First-principles data

We ran r²SCAN on Zr13Ni3Cu17Al (space group P1) and found that its theoretical Eg is 0.00 eV.

We ran an optimally tuned hybrid with spin-orbit coupling on CaCuTeF (space group P4/nmm) and found that its theoretical Eg is 2.99 eV.

When LiTbPt2 (space group Fm-3m) is calculated with PBEsol (remark: 4f levels left out), the theoretical Eg is 0.00 eV.

When ZrCl2 (space group P6_3/mmc) is calculated with HSE06+D3, the theoretical Eg is 1.32 eV.

We ran r²SCAN+rVV10 on Ag2VO2(AsO4) (space group P-1) and found that its theoretical Eg is 1.70 eV.

When Mn4FeNi (space group P4/mmm) is calculated with r²SCAN, the theoretical Eg is 0.00 eV.

We ran r²SCAN on DyMgCu (space group P-62m) (remark: 4f levels left out) and found that its theoretical Eg is 0.00 eV.

We ran r²SCAN on SrGa2O4 (space group Pnma) and found that its theoretical Eg is 3.65 eV. When SrGa2O4 (phase not stated) is measured, the optical gap is 4.7 eV (optical absorption).